Calculated properties

| compound | space group | case | method | remark | result |
|---|---|---|---|---|---|
| cubic Y$_{2}$O$_{3}$ | Ia$\bar{3}$, No. 206 | $\mathrm{Cl_{O}}$, charge 0, spin 1/2, about C1 symmetry, nucleus: Y with 6 O at 2.27 to 2.34 Å, 3.62 Å from the atom with the most spin | HSE06 | hardly checked against measurements for such a metal; the orbital term is left out, and may be large; the isotropic part lacks core polarization | ⁸⁹Y Fermi contact coupling a$_{iso}$ -23.0 MHz; ⁸⁹Y uniaxial hyperfine constant (A∥ − a$_{iso}$)/2 -1.38 MHz |
| amorphous In-Ga-Zn oxide (In:Ga:Zn = 2:1:3) | - | Ga atom (with a share of the trapped electrons; neighbours O at 1.85, 1.95 and 1.98 Å; nearest metal In at 2.66 Å; 2.41 Å from the defect) at interstitial H (charge -1; as a hydroxyl; nearest metals Zn at 2.4 Å, Ga at 2.4 Å, In at 2.6 Å, In at 2.8 Å and Zn at 3.0 Å) | r2SCAN | a learned potential made the glass; metals trap two of the electrons, and in HSE06 such forms are almost never as stable as charge +1 | increase in s-electron count within the atomic sphere relative to the same atom without the defect 0.13 |